DFT results

bilayer of MoSiGeN4 (N-Si-N-Mo-N-Ge-N from the bottom) on MoSiGeN4 (N-Ge-N-Mo-N-Si-N from the bottom) in AbBcBbA CbBaBbC stacking, site order: bottom to top, uppercase = anion by rev-vdW-DF2 (remark: not checked against measurements) → energy above the AbBcBbA BaAcAaB stacking 47.96 meV per unit cell, distance from the top atomic plane of the lower layer to the bottom atomic plane of the upper layer 3.136 Å, rigid-layer shear mode frequency 8.0 cm⁻¹, out-of-plane rigid-layer mode frequency 27.4 cm⁻¹
a bilayer of WSiGeN4 (N-Si-N-W-N-Ge-N from the bottom) on WSi2N4 in AbBcBbA CbBaBbC stacking, sites lettered from the bottom, anions in capitals, strained to a common lattice by rev-vdW-DF2 (remark: not checked against measurements) → energy above the AbBcBbA BaAcAaB stacking 43.59 meV per unit cell, distance from the top atomic plane of the lower layer to the bottom atomic plane of the upper layer 3.129 Å, Δφ (electrostatic potential in vacuum, above minus below) -545.7 mV, rigid-layer shear mode frequency 7.3 cm⁻¹, out-of-plane rigid-layer mode frequency 24.6 cm⁻¹
bilayer of WSiGeN4 (N-Ge-N-W-N-Si-N from the bottom) on MoSi2N4 midway between AbBcBbA BaAcAaB and AbBcBbA CbBaBbC stacking, stacking listed bottom to top, anions in uppercase, layers strained to a common in-plane lattice constant by r2SCAN+rVV10 (remark: not checked against measurements) → energy above the AbBcBbA BaAcAaB stacking 33.84 meV per unit cell, distance from the top atomic plane of the lower layer to the bottom atomic plane of the upper layer 3.020 Å, Δφ (electrostatic potential in vacuum, above minus below) 563.0 mV